calcium scandium oxide (CaSc<sub>2</sub>O<sub>4</sub>) (Cmcm, orthorhombic), at 300 K; r²SCAN; median free path (heat carriers) 25 nm; median speed (heat carriers) 4.2 km/s; median lifetime (heat carriers) 5.5 ps
Cd1 Mg1 Se1 Te1 (R3m, rhombohedral), at 300 K; r2SCAN+rVV10; median free path (heat carriers) 50 nm; median speed (heat carriers) 1.8 km/s; median lifetime (heat carriers) 28 ps